[PBEsol] Pt4Cu3Al (C2/m), (100) surface plane, 5.9-Å-thick slab: density of states within about 0.2 eV of the Fermi level = 0.505 states/eV per atom
[LDA] CdS (R3m), neutral Cd vacancy (site 2 of 3), 24-atom cell (remark: doubtful: the moment doesn't fit the electron count, so bands are partly filled on this k-mesh): net spin moment of the cell = 1.162 μB, largest spin moment on one atom = 0.154 μB
[EAM (force field)] Au4Cu (I4/mmm): volume = 15.7 Å³/atom
[HSE06] ZrTi4Co (P4/mmm): density of states within about 0.4 eV of the Fermi level = 0.808 states/eV per atom, spin polarisation near the Fermi level = 1.40 %, largest spin moment on one atom = 1.623 μB
[rVV10] Ge2ZrF8 (C2/m), two-dimensional crystal, 2L: calculated band gap = 4.54 eV
[r2SCAN] La2Ir2ZnPd (C2/m): density of states within about 0.4 eV of the Fermi level = 0.451 states/eV per atom, shear modulus (Hill average) = 42.69 GPa, Young's modulus (Hill average) = 115.5 GPa, energy of mixing from LaIrPd and LaIrZn in the Imma structure = -67.57 meV/atom, Poisson's ratio (Hill average) = 0.353, longitudinal speed of sound in a polycrystal = 3.958 km/s
[PBEsol] K2LaO6At (Fm-3m), (110) surface plane, 9.2-Å-thick slab: surface energy = 0.93 J/m2
[HSE12] Ti2NiAl3, (10-10) surface slab, roughly 9 angstroms thick, using the ordered phase's crystallographic axes, outermost aluminum atoms replaced by silicon: magnetic moment = 0.41 μB/atom